When Pt5Rh in No. 65 ((010)-plane biaxial strain: -3%) is calculated with DFT-LDA, the mean density of states in a window of roughly ±0.2 eV centred on EF is 1.822 states/eV per atom.

When Be5Zr in No. 191 is calculated with rMS-RPBEl, the mean density of states in a window of roughly ±0.2 eV centred on EF is 0.281 states/eV per atom.

We ran HSE06 hybrid DFT on AgAl3CaGe2La2 in No. 38 and found that its mean density of states in a window of roughly ±0.2 eV centred on EF is 0.359 states/eV per atom.

When AlAu2Cd in No. 8 is calculated with r2SCAN+SOC, the mean density of states in a window of roughly ±0.2 eV centred on EF is 0.238 states/eV per atom and the avg. Fermi velocity vF is 10.62 10⁵ m/s.

We ran vdW-DF3-opt2 on Zr3In3Al2 in P-62m and found that its mean density of states in a window of roughly ±0.2 eV centred on EF is 0.641 states/eV per atom.

When Pt5Al in P4/mmm is calculated with HSE06 hybrid DFT, the mean density of states in a window of roughly ±0.2 eV centred on EF is 0.760 states/eV per atom, the G_VRH is 48.92 GPa, the aggregate Young's modulus Y (VRH) is 137.8 GPa, the c11 is 393.4 GPa, the c12 is 136.0 GPa and the c13 is 219.2 GPa.

We ran r2SCAN+rVV10 on NbTe2 (niobium ditelluride) in No. 160 and found that its mean density of states in a window of roughly ±0.2 eV centred on EF is 0.940 states/eV per atom and its avg. Fermi velocity vF is 2.589 10⁵ m/s.

When B2GaN4Sc in No. 65 is calculated with HLE17, the mean density of states in a window of roughly ±0.2 eV centred on EF is 0.202 states/eV per atom.

We ran DFT (PBEsol) on CoNiRh2 in No. 119 (lattice fixed to that of CoRh2Pt) and found that its mean density of states in a window of roughly ±0.2 eV centred on EF is 1.851 states/eV per atom, its avg. Fermi velocity vF is 2.106 10⁵ m/s, its DOS spin polarization near EF is -13.41 % and its highest spin magnetic moment among all atomic sites is 1.884 μ_B.

We ran HSEsol+SOC on GeOPb3 in No. 74 (remark: doubtful) and found that its mean density of states in a window of roughly ±0.2 eV centred on EF is 0.186 states/eV per atom.

We ran rSCAN on YTi2Ge2 in I4/mmm and found that its mean density of states in a window of roughly ±0.2 eV centred on EF is 0.868 states/eV per atom.

We ran HSEsol on Al2MoTi2 in No. 12 and found that its mean density of states in a window of roughly ±0.2 eV centred on EF is 0.464 states/eV per atom.